## Si dangling bond (backed by two O and one Si) with added S near the interface of SiO2 on Si(001) (model 2), 0.9 Å from interface 1 on the amorphous SiO₂ side
HSE06 results
remark: one site in one model; one charge is only metastable; a lower structure may be missing; the passivant also bonds to other atoms; includes a wider rearrangement of the stack; its rebonding leaves an atom further out short of a bond; this method missed its lab check
transition level above valence band of Si (+1/0): -1.54 eV

## V_Si near the interface of HfO₂-capped SiO₂ on Si(001), SiO₂/Si(001) interface 1 at the upper face of the Si, 7.2 Å deep in Si, site with Si coordination number 4
HSE06 results
remark: one site in one model; a nearby site is lower; a lower state of another sort isn't counted; this method missed its lab check
transition level above valence band of Si (+1/0): 0.23 eV
transition level below conduction band of Si (+1/0): 0.90 eV
transition level above valence band of amorphous SiO2 (+1/0): 4.20 eV
transition level below conduction band of amorphous SiO2 (+1/0): 3.27 eV
transition level above valence band of amorphous HfO2 (+1/0): 3.44 eV
transition level below conduction band of amorphous HfO2 (+1/0): 2.11 eV